{"formula": "Ru₃Si", "sg": "Fm-3m, cubic", "xc": "DFT-PBEsol", "net spin moment [μB per atom]": 0.39}
{"formula": "VSe₂ (vanadium diselenide)", "sg": "P-3m1, trigonal", "case": "spins ferromagnetic", "xc": "HSE06+D3(BJ)", "remark": "doubtful", "net spin moment [μB per atom]": 0.41}
{"formula": "Nb₃Co₃Pt₂", "sg": "Pmm2, orthorhombic", "xc": "DFT-HSE06", "net spin moment [μB per atom]": 0.74}
{"formula": "MgMnW₂O₈", "sg": "P2, monoclinic", "case": "spins up-up-down", "xc": "B1WC", "net spin moment [μB per atom]": 0.14}
{"formula": "MnFe₃Pd₃Ni", "sg": "Pmm2, orthorhombic", "case": "at 8 GPa", "xc": "DFT-r2SCAN", "net spin moment [μB per atom]": 1.85}
{"formula": "D019 MoCo₃", "xc": "DFT (LDA)", "net spin moment [μB per atom]": 0.07}
{"formula": "Na₂ScFeO₄", "sg": "P2/m, monoclinic", "xc": "DFT-PBEsol", "net spin moment [μB per atom]": 0.62}
{"formula": "NpSi", "sg": "P21/m", "case": "+4.5% biaxial strain in the (100) plane, other dimensions held", "xc": "DFT-HSE06", "net spin moment [μB per atom]": 0.00}
{"formula": "CoCu", "sg": "Pm-3m, cubic", "xc": "DFT (LDA)", "net spin moment [μB per atom]": 0.71}
{"formula": "Ni₂AuSn", "sg": "F-43m, cubic", "case": "on the lattice of Ni2CuSn", "xc": "DFT (LDA)", "net spin moment [μB per atom]": 0.00}
{"formula": "BaV₂SnO₆", "sg": "P4/mmm, tetragonal", "xc": "r2SCAN-L", "net spin moment [μB per atom]": 0.20}
{"formula": "Heusler NbCo₂Al", "case": "spins 120° spiral", "xc": "DFT (LDA)", "net spin moment [μB per atom]": 0.00, "experiment": "NbCo2Al (Fm-3m): saturation moment per atom 0.338 μB (at 4.2 or 5 K)"}
{"formula": "Fe5Co2Pt", "sg": "R3m", "xc": "DFT-r2SCAN", "net spin moment [μB per atom]": 2.33}
{"formula": "VNi₅As", "sg": "P4/mmm, tetragonal", "xc": "DFT-PBEsol", "net spin moment [μB per atom]": 0.13}
{"formula": "VPt₇", "sg": "Fm-3m, cubic", "case": "at 4 GPa", "xc": "optPBE-vdW", "remark": "doubtful", "net spin moment [μB per atom]": 0.17}
{"formula": "Mn2RuSn", "sg": "F-43m", "case": "spins up-up-down-down", "xc": "WC", "net spin moment [μB per atom]": 0.00}
{"formula": "TiScBr₆", "sg": "R-3, rhombohedral", "xc": "GAM", "net spin moment [μB per atom]": 0.12}
{"formula": "FeCoAl₂", "sg": "P4/mmm, tetragonal", "xc": "HLE17", "remark": "doubtful", "net spin moment [μB per atom]": 0.23}
{"formula": "ZrVS₂Se₂", "sg": "P-6m2, hexagonal", "xc": "DFT-PBEsol", "net spin moment [μB per atom]": 0.14}
{"formula": "U3O8", "sg": "P-31m", "xc": "PBEsol+U+SOC", "net spin moment [μB per atom]": 0.10}
{"formula": "MnF3", "sg": "Pm-3m", "case": "spins alternating (111) planes", "xc": "vdW-DF-cx", "net spin moment [μB per atom]": 0.00}
{"formula": "KNp₂S₆", "sg": "Immm, orthorhombic", "xc": "DFT-HSE06", "net spin moment [μB per atom]": 0.78}
{"formula": "NiZrGeAs", "sg": "P4/nmm, tetragonal", "case": "at 8 GPa", "xc": "DFT-PBEsol", "net spin moment [μB per atom]": 0.05}
{"formula": "MgVO₃", "sg": "Cmcm, orthorhombic", "case": "+2.4% biaxial strain in the (100) plane, other dimensions held", "xc": "DFT-r2SCAN", "net spin moment [μB per atom]": 0.20}
{"formula": "V4MnIr5", "sg": "P4/mmm", "xc": "DFT-r2SCAN", "net spin moment [μB per atom]": 0.75}
{"formula": "RhCo₃", "sg": "P-6m2, hexagonal", "case": "on the lattice of FeCo3", "xc": "DFT-HSE06", "net spin moment [μB per atom]": 1.58}
{"formula": "CrTl", "sg": "Fd-3m, cubic", "xc": "HISS", "net spin moment [μB per atom]": 0.00}
{"formula": "Mn₂GeBr₆", "sg": "P-31m, trigonal", "case": "P-31m order with 33% unlike pairs", "xc": "rev-vdW-DF2", "net spin moment [μB per atom]": 1.11}
{"formula": "ScFe₂Ga₄", "sg": "I4/mmm, tetragonal", "xc": "DFT-r2SCAN", "net spin moment [μB per atom]": 0.65}
{"formula": "GdNiSb2", "sg": "P4/nmm", "xc": "DFT-r2SCAN", "net spin moment [μB per atom]": 1.78}
{"formula": "KNp₂Te₆", "sg": "Immm, orthorhombic", "case": "+3% biaxial strain in the (001) plane, other dimensions held", "xc": "DFT-r2SCAN", "net spin moment [μB per atom]": 0.78}
{"formula": "ZnMnAsO", "sg": "P4/nmm, tetragonal", "case": "spins parallel", "xc": "DFT-PBEsol", "net spin moment [μB per atom]": 1.05}